Q: What does r2SCAN+rVV10 give for CuLaSeSrTe2 (Cmcm)?
A: The 5d-projected electron count per La site in the occupied bands is 2.0, the 4f-projected electron count per La site in the occupied bands is 0.2, the centroid of the occupied La 4f PDOS (E_VBM = 0) is -1.33 eV, the 3d-projected electron count per Cu site in the occupied bands is 9.8, the centroid of the occupied Cu 3d PDOS (E_VBM = 0) is -1.86 eV and the 5s-projected electron count per Te site in the occupied bands is 1.8.

Task: estimate the r2SCAN+U result for CeO8PaV2 (C2).
Answer: E_f -3.22 eV/atom